Crystal & Symmetry & System & Theory & Remark & Result \\
\hline
bixbyite In$_2$O$_3$ & Ia-3 & V$_\text{In}$–N$_\text{O}$ complex, charge +2, C1 symmetry, local vibrational mode: the 2nd highest of 3 found about its light atoms, an asymmetric O-N-O stretch & r²SCAN & its lab check passed, but had no case like this; the defect has a further local mode, which wasn't calculated & isotope shift of the harmonic wavenumber (¹⁵N in place of ¹⁴N at the defect's N) -26.0 cm-1; isotope shift of the harmonic wavenumber (¹⁸O in place of ¹⁶O at an O 1.27 Å from the defect's N) -19.2 cm-1 \\
Σ83 (735)[11-2] symmetric tilt grain boundary in fcc Ag & - & - & r²SCAN & this method missed its lab check & grain boundary energy 0.548 J/m²; excess volume per area 0.33 Å \\